Calculated properties

antifluorite Mg₂Sn was studied in PBEsol+D3(BJ) (remark: doubtful), where its density of electronic states g(E) within roughly 0.2 eV on either side of the Fermi level equals 0.080 states/eV per atom.

A (001) slab of cubic CuSe₂ (12.1 Å slab) was studied in GGA-PBE, where its density of electronic states g(E) within roughly 0.2 eV on either side of the Fermi level equals 0.567 states/eV per atom.

Within r²SCAN, a (010) slab of NiSi (#59) (16.4 Å slab) is found to have a density of electronic states g(E) within roughly 0.2 eV on either side of the Fermi level of 0.288 states/eV per atom.

Within GGA-PBEsol, a (110) slab of NiAg₃ (#123) (8.0 Å slab) (remark: doubtful) is found to have a density of electronic states g(E) within roughly 0.2 eV on either side of the Fermi level of 0.630 states/eV per atom.

A (100) slab of Pt₂GeSi (thickness ≈ 7 Å, indices referred to the ordered cell) was studied in LDA, where its density of electronic states g(E) within roughly 0.2 eV on either side of the Fermi level equals 0.412 states/eV per atom.

Within GGA-PBEsol, a (10-11) slab of PdIr (#166) (9.4 Å slab) is found to have a density of electronic states g(E) within roughly 0.2 eV on either side of the Fermi level of 1.328 states/eV per atom.

Within WC, a (001) slab of PdSi (#59) (20.0 Å slab) is found to have a density of electronic states g(E) within roughly 0.2 eV on either side of the Fermi level of 0.203 states/eV per atom.

Within LDA, NiSb2 (Pnnm) is found to have a density of electronic states g(E) within roughly 0.2 eV on either side of the Fermi level of 0.419 states/eV per atom.